Simulation summary

| compound | symmetry | case | method | energy of formation [eV] |
|---|---|---|---|---|
| Tl2Cd5Se8 | I-4m2, #119 | neutral missing selenium atom (VSe), Se-rich | r2SCAN+rVV10 | 1.48 |
| thorium titanate | C2/c, #15 | neutral missing titanium atom (VTi), Ti-rich | r2SCAN meta-GGA | 13.45 |
| La2AlTe | Cmcm, #63 | neutral missing aluminum atom (VAl), Al-rich | r2SCAN meta-GGA | 1.89 |
| Sc3AgN | I4/mcm, #140 | neutral missing nitrogen atom (VN), N-rich | r2SCAN meta-GGA | 4.52 |